Simulation summary

- Ga2S2Te in I41md: HSE06@PBE theoretical largest energy gap near the Fermi level 2.845 eV, theoretical occupied-unoccupied gap 2.845 eV
- Cd4S3Se in P3m1, no. 156, P_Se, 25% P: GGA-PBEsol (remark: doubtful: the moment doesn't fit the electron count, so bands are partly filled on this k-mesh) theoretical largest energy gap near the Fermi level 0.505 eV, theoretical occupied-unoccupied gap 0.000 eV